Calculated properties

According to HSE06 hybrid DFT, a neutral H vacancy in KH2N in P21212 (32-atom cell, from the pure elements) (remark: doubtful: it includes the strain energy of another functional's geometry) has a ΔE_f of 2.3 eV.
According to r2SCAN meta-GGA, the point defect Hf_Sc (3-fold site) in hexagonal Sc3C2Sb in #194 (1 out of 18) (remark: doubtful: the cells may differ in a second way, such as a distortion that only some of them made, so their differences needn't come from the stated change) has a substitutional energy of -1.4 eV.
According to DFT-LDA, the point defect Hf_Y (14-fold site) in hexagonal Y5Ir3 in #193 (1 out of 20) (remark: doubtful: it includes the strain energy of another functional's geometry) has a substitutional energy of -0.1 eV.
At the HSE06 hybrid DFT level, the point defect Hf_Ta (15-fold site) in orthorhombic Ta3GaC in #63 (1 out of 18) shows a near-Fermi-level density of states (DOS, window half-width ≈ 0.4 eV) of 0.300 states/eV per atom.
According to r2SCAN meta-GGA, Ca2CdSb2 in Cmc21 has a ΔE_f of -1.0 eV per atom.
At the r2SCAN meta-GGA level, the (010) monoclinic AgInSeTe surface in #9 (8.8 Å slab) shows an E_surf of 0.3 J/m2.
According to DFT (PBEsol), S substituting for N in Y6In2NO in Fm-3m (14.3% S) has a near-Fermi-level density of states (DOS, window half-width ≈ 0.4 eV) of 0.468 states/eV per atom.
According to rev-vdW-DF2, a (100) slab of tetragonal lithium orthoniobate (Li3NbO4) in #139 (10.2 Å slab) has an electron affinity of 4.8 eV.
According to DFT (PBEsol), the neutral point defect V_Bi in cubic AuNiBi in #216 (pure-element reservoirs, 24-atom supercell) has a ΔE_f of 2.8 eV.
At the HSE06 hybrid DFT level, InAlGaP2As in C2 shows a theoretical band gap E_g of 2.0 eV.
At the EAM (force field) level, tetragonal Ta4W5 in #139 (remark: without LO-TO splitting) shows an ω_max(Γ) of 189 cm⁻¹.
At the HSE06 hybrid DFT level, the (10-10) surface of CaPtGe in P-62m (6.1 Å film) shows a near-Fermi-level density of states (DOS, window half-width ≈ 0.2 eV) of 0.332 states/eV per atom.